Ti3HfC2As2 (P3m1, trigonal), tungsten-for-titanium substitution (W_Ti) (site 1 of 3), 1 in every 12 substituted by SOGGA11 => substitution energy E_sub 1.16 eV
InScSr (P4/nmm, tetragonal) by PBEsol (remark: without LO-TO splitting) => highest-frequency Γ mode without LO–TO splitting 190 cm-1